CsRb(SH)2 (space group I4/m); PBEsol, with HSE06's band energies (remark: not converged); magnitude of the Seebeck coefficient at an electron concentration of 10¹⁸ cm⁻³ in that model 360 μV/K
CuZn2AlTe4 (space group I-4), carriers: electrons; PBEsol, with HSE06's band energies; magnitude of the Seebeck coefficient at an electron concentration of 10¹⁸ cm⁻³ in that model 220 μV/K; HSE06 electron DOS effective mass 0.14 m_0